According to DFT-HSE06, AgAuSe (space group C2/m) has a calculated electronic band gap of 1.05 eV.

At the DFT-HSE06 level, Cu8SnS6 (space group Pmn21) shows a calculated electronic band gap of 1.21 eV.

According to r2SCAN+rVV10, Al1 Ga1 S3 (space group Cc, No. 9) has a calculated electronic band gap of 2.82 eV.

At the HSE06+D3 level, Bi1 S3 Sc1 (space group R$\bar{3}$, No. 148) shows a calculated electronic band gap of 2.08 eV.

According to DFT-r2SCAN, Gd1 H6 Li1 Rb2 (space group Fm$\bar{3}$m, No. 225) has a calculated electronic band gap of 2.70 eV.

At the DFT-HSE06 level, Ir2 Se1 Sn1 Te2 (space group P2$_1$, No. 4) shows a calculated electronic band gap of 0.66 eV.

According to DFT-HSE06, H3 K3 Pd1 (space group P4$_2$/mnm, No. 136) has a calculated electronic band gap of 2.49 eV.

At the DFT-r2SCAN level, Mg7 Pt8 Tl1 (space group P4/mmm, No. 123) shows a calculated electronic band gap of 0.00 eV.

According to DFT-HSE06, Er1 O14 P5 (space group Pnma, No. 62) (remark: 4f levels left out) has a calculated electronic band gap of 7.66 eV.

According to r2SCANh, Be6 Cd27 S35 Tl2 (space group P1, No. 1) has a calculated electronic band gap of 1.04 eV.

According to r2SCAN+rVV10, H2 K2 Te1 Zn1 (space group Pmmn, No. 59) has a calculated electronic band gap of 3.10 eV.

At the DFT-HSE06 level, Ag2 F6 Ge1 (space group P321, No. 150) shows a calculated electronic band gap of 4.10 eV.

According to DFT-HSE06, Nb3 O19 P3 Ti2 (space group P2/c, No. 13) has a calculated electronic band gap of 3.59 eV.

At the r2SCAN+rVV10 level, Bi1 S4 Ta2 (space group R32, No. 155) shows a calculated electronic band gap of 0.00 eV.

According to r2SCAN+rVV10, Bi1 In3 Te4 (space group Pm$\bar{3}$m, No. 221) has a calculated electronic band gap of 0.00 eV.

At the DFT-HSE06 level, BaLaH2OI (space group P4/nmm) shows a calculated electronic band gap of 4.03 eV.

According to DFT-HSE06, Cu1 Hf4 Li7 O12 (space group P2, No. 3) has a calculated electronic band gap of 3.90 eV.

At the DD-RSH-CAM with spin-orbit coupling level, Ga2 Mg1 Te4 (space group I$\bar{4}$, No. 82) shows a calculated electronic band gap of 2.15 eV.

At the DFT-r2SCAN level, Zr3NbCu8Si8 (space group P4/mmm) shows a calculated electronic band gap of 0.00 eV.

According to r2SCAN+U, Cd1 F8 Ni3 (space group R$\bar{3}$, No. 148) has a calculated electronic band gap of 4.11 eV.

At the DFT-HSE06 level, MgAlSnN3 (space group Cc) shows a calculated electronic band gap of 3.13 eV.

At the DFT-r2SCAN level, Al3 Nb1 O12 P2 (space group P3$_1$, No. 144) shows a calculated electronic band gap of 5.72 eV.

According to r2SCANh, Au2 Mg1 P2 S6 (space group C2/m, No. 12) has a calculated electronic band gap of 2.82 eV.

According to DFT-HSE06, B2 F6 Te1 (space group P2$_1$, No. 4) has a calculated electronic band gap of 2.42 eV.

At the DFT-HSE06 level, Al4 O9 Zn3 (space group C2/c, No. 15) shows a calculated electronic band gap of 5.17 eV.

Measurements on IrZn2 (phase not stated) find a band gap of 0 eV (a metal, no gap). According to DFT-r2SCAN, IrZn2 (space group I4/mmm) has a calculated electronic band gap of 0.00 eV.

According to DFT-HSE06, Cu2ZnTiO4 (space group P2/m) has a calculated electronic band gap of 2.14 eV.

At the DFT-HSE06 level, Mg20Ti7O26 (space group R3m) shows a calculated electronic band gap of 1.26 eV.

At the DFT-HSE06 level, stannite Ag$_2$CdGeSe$_4$ (space group I$\bar{4}$2m, No. 121) shows a calculated electronic band gap of 0.88 eV.

According to DFT-HSE06, Au2 Ba1 O4 (space group I4$_1$/a, No. 88) has a calculated electronic band gap of 3.10 eV.

According to DFT-r2SCAN, C1 Ti3 Zn3 (space group Fd$\bar{3}$m, No. 227) has a calculated electronic band gap of 0.00 eV.

According to DFT-HSE06, Cr1 Lu2 O6 (space group I$\bar{4}$2m, No. 121) has a calculated electronic band gap of 3.55 eV.